DFT results

Within GGA-PBEsol, Ag₂HgGeS₄ (space group I-4) is found to have a wavenumber of the lowest-lying optical phonon at the Brillouin zone centre (negative if imaginary) of 22.40 cm-1.

Rb2CdO2 (space group Ibam) was studied in GGA-PBEsol, where its wavenumber of the lowest-lying optical phonon at the Brillouin zone centre (negative if imaginary) equals -27.07 cm-1, its orientationally averaged electronic relative permittivity ε_r,∞ equals 3.790 and its directionally averaged long-wavelength refractive index equals 1.947.

NbMoGe2Si2 (space group Amm2) was studied in DFT-LDA, where its electronic DOS in a window of about ±0.2 eV centered on the Fermi energy equals 0.308 states/eV per atom.

intermetallic La₃YBi₄ (space group Cmmm) (+4.5% shear strain between [100] and [001]) was studied in r²SCAN, where its electronic DOS in a window of about ±0.2 eV centered on the Fermi energy equals 0.089 states/eV per atom, its ΔE vs. the undeformed cell equals 12.32 meV per atom and its shear stress component equals 2.470 GPa.

NaCaBN2 (space group I-4m2) was studied in GGA-PBEsol, where its cell length a equals 4.447 Å, its unit cell dimension c equals 8.857 Å, its theoretical density equals 1.932 g cm⁻³ and its nearest-neighbor distance averaged over all atoms equals 1.764 Å.

SeAs₂O₆F₂ (space group P-3) was studied in RS-DDH, where its calculated band gap E_g equals 4.8 eV.

Within HSE, the cesium silver oxide CsAgO₂ (space group C2/c) is found to have a calculated E_g^dir of 3.098 eV.

Within r²SCAN, intermetallic TaAuPtPd (space group I-4m2) is found to have an electronic DOS in a window of about ±0.2 eV centered on the Fermi energy of 0.754 states/eV per atom, an avg. Fermi velocity v_F of 2.807 10⁵ m/s, a Drude plasma energy ħω_p averaged over directions of 3.781 eV, a ħω_p,ab of 4.247 eV, a c-axis unscreened plasma energy of 2.609 eV and a directionally averaged resistivity–mean free path product of 13.74 10⁻¹⁶ Ω m².

Within HISS, SrCa2F6 (space group P-31m) (+1.6% biaxial strain in the (0001) plane) is found to have a wavenumber of the lowest-lying optical phonon at the Brillouin zone centre (negative if imaginary) of 77.00 cm-1.

Within HSE, Cd₃In₃P₃Se₂S (space group Cm) (at 1.5 GPa) is found to have a calculated E_g^dir of 1.530 eV.

the aluminum rhodium fluoride AlRhF₆ (space group R-3) was studied in MS2 (remark: doubtful: it includes the strain energy of another functional's geometry), where its energy relative to the composition-weighted average of RhF₃ and AlF₃ in their R-3c forms equals 31.15 meV per atom.

Within OFR2, intermetallic W₂Ti (space group Cmmm) is found to have a calculated band gap E_g of 0.0 eV.

Within OFR2, ordered In₀.₂₅Ga₀.₂₅Al₀.₅Sb (space group P-42m) is found to have a directionally averaged hole effective mass (harmonic mean) of 0.128 m₀.

Within HSE12s, AgCuHgSnTe4 (space group I-4) (at 4 GPa) is found to have a calculated band gap E_g of 0.5 eV.

Within HSE, intermetallic LaAu₂ZnAl (space group I-4m2) (remark: doubtful: it includes the strain energy of another functional's geometry) is found to have a formation energy of -0.7 eV per atom.

the titanium ruthenium silicide TiRuSi (space group I4mm) was studied in GGA-PBEsol, where its basal-plane ρλ equals 16.97 10⁻¹⁶ Ω m² and its ρ_0λ along c equals 14.78 10⁻¹⁶ Ω m².

Cd4ZnTe5 (space group I-4m2) was studied in MS2, where its calculated band gap E_g equals 1.0 eV. In the lab, Cd0.8Zn0.2Te (alloy, F-43m) shows an optical gap of 1.57 eV (300 K, transmission cut-on energy, optical transmission).

Tl₃Ga₃SeS₂Te₃ (space group P1) was studied in HSE06+D3(BJ), where its calculated band gap E_g equals 0.7 eV.

Within r2SCAN+D3(BJ)-ATM+SOC, the potassium scandium chloride K₂ScCl₅ (space group P4/mmm) is found to have a formation energy of -2.4 eV per atom.

Within evGW0@r2SCAN, the tin telluride Sn₂Te₅ (space group C2/m) is found to have a calculated E_g^dir of 0.994 eV.

Within r²SCAN, the magnesium zinc oxide Mg₆ZnO₇ (space group I4/mmm) (+2.4% biaxial strain in the (110) plane, other dimensions held) is found to have a nearest-neighbor distance averaged over all atoms of 2.104 Å, a shortest Zn–neighbor distance in the first coordination shell of 2.104 Å and a longest Zn–X distance (X = first-shell neighbor) of 2.188 Å.

Within GGA-PBEsol, Ag₂AlBS₄ (space group I-4) is found to have a Θ_D (elastic) of 298.9 K.

As₂OS₂ (space group Cmc2₁) was studied in r2SCAN+D3(BJ), where its formation energy equals -0.4 eV per atom.

GaMoO₄F (space group P4/nmm) was studied in SOGGA, where its directionally averaged hole effective mass (harmonic mean) equals 2.340 m₀.